Calculated properties

crystal, space group, case, method, remark, result
LaCu2Sb2, Cmme, "Pb_Sb (5-fold site), sublattice concentration 1/12", PBEsol, -, D(E) averaged from about 0.4 eV below to about 0.4 eV above EF 0.288 states/eV per atom
Sc2TiInO, P4/mmm, "Sn substituting for Ti, 1 in 6", HSE06, doubtful: the cell isn't fully relaxed, D(E) averaged from about 0.4 eV below to about 0.4 eV above EF 0.421 states/eV per atom; degree of spin polarisation around EF 17.50 %; net spin magnetization integrated over the cell 10.66 μ_B; highest spin magnetic moment among all atomic sites 1.456 μ_B
Sr2Mg4Sn3Bi, P-4m2, -, HSEsol, -, D(E) averaged from about 0.4 eV below to about 0.4 eV above EF 0.127 states/eV per atom
HfTiZr4N2, C2/m, -, OFR2, -, D(E) averaged from about 0.4 eV below to about 0.4 eV above EF 0.647 states/eV per atom
Sr2Fe2OSe2F2, I4/mmm, "neutral V_Fe, 36-atom supercell", r²SCAN, -, D(E) averaged from about 0.4 eV below to about 0.4 eV above EF 0.191 states/eV per atom; degree of spin polarisation around EF -90.16 %; net spin magnetization integrated over the cell 30 μ_B; highest spin magnetic moment among all atomic sites 3.629 μ_B
ZrAg5, P4/mmm, "Mg substituting for Ag (site 3 of 3), 1 in 20", HISS, -, D(E) averaged from about 0.4 eV below to about 0.4 eV above EF 0.450 states/eV per atom
Hf3TiN4, C2/m, "neutral V_N (site 4 of 5), 48-atom supercell", r2SCAN+rVV10, -, D(E) averaged from about 0.4 eV below to about 0.4 eV above EF 0.344 states/eV per atom
Ga3Al3N4P2, P3m1, "C_N (site 3 of 4), sublattice concentration 1/12", r2SCAN+SOC, -, D(E) averaged from about 0.4 eV below to about 0.4 eV above EF 0.053 states/eV per atom